Calculated properties

Crystal  System  Theory  Remark  Result
V_O with added S near the a-Al₂O₃/a-InGaZn₄O₇ interface  0.1 Å into the a-Al₂O₃ from interface 1  TASK  one site in one model; the glass itself may hold the carrier; the defect moves or rebonds away from this site; includes a wider rearrangement of the stack; its depth differs with its charge; the same calculation in HSE06 missed its lab check  (+2/0) charge transition level above the VBM of amorphous InGaZn₄O₇ 0.53 eV
V_O with added N near the a-HfO₂/a-InGaZn₄O₇ interface  1.0 Å into the a-HfO₂ from interface 1  HISS  one site in one model; a metastable level in HSE06; the glass itself may hold the carrier; includes a wider rearrangement of the stack; the same calculation in HSE06 missed its lab check  (+1/0) charge transition level above the VBM of amorphous InGaZn₄O₇ 2.70 eV